DFT results

| Crystal | Case | Functional | Remark | Result |
|---|---|---|---|---|
| C_O with added H near the a-SiO2/a-InGaZnO4 interface | 1.2 Å deep in a-SiO2, measured from interface 1 | hybrid DFT (HSE06) | one site in one model; this method missed its lab check | transition level above valence band of amorphous InGaZnO4 (0/-1) 2.55 eV |
| S-decorated O vacancy near the interface of amorphous Al2O3 on amorphous InGaZnO4 | 5.1 Å deep in a-Al2O3, measured from interface 1 | TASK | one site in one model; one charge is only metastable; the glass itself may hold the carrier; the passivant doesn't stay bonded at the defect; the defect moves or rebonds away from this site; includes a wider rearrangement of the stack; the same calculation in HSE06 missed its lab check | transition level above valence band of amorphous InGaZnO4 (+5/+4) -0.59 eV |
| carbon on the oxygen site near the interface of a-HfO2 on a-InGaZnO4 | 3.7 Å deep in a-InGaZnO4, measured from interface 2 | DFT (r2SCAN) | one site in one model; a metastable level in HSE06; the glass itself may hold the carrier; includes a wider rearrangement of the stack; an unsure charge correction; the same calculation in HSE06 missed its lab check | transition level above valence band of amorphous InGaZnO4 (+5/+4) 0.31 eV |